{"formula": "S on a Si site at the Σ5 (310)[001] symmetric tilt grain boundary of CaF2-type NiSi2", "case": "segregation site: most compressed Si, boundary area per solute atom = 0.92 nm²", "xc": "r2SCAN", "remark": "not checked against measurements", "segregation energy relative to a substitutional site in bulk NiSi2 (negative = favorable segregation) [eV]": 0.01}
{"formula": "Si substituting for Ni at the metastable form of the coincidence interface of Si-terminated NiSi2(111) with N-terminated TiN(111)", "case": "one antisite atom per 0.88 nm², matched at 7:12 surface cells, rotated by 10.9°, TiN strained by -2.8% and -2.8%", "xc": "PBEsol", "remark": "not checked against measurements; an idealized interface, with no sites tried inside the TiN; the clean interface may be only metastable", "energy of the solute at its most stable segregation site minus that on a substitutional site in bulk NiSi2 [eV]": -2.25}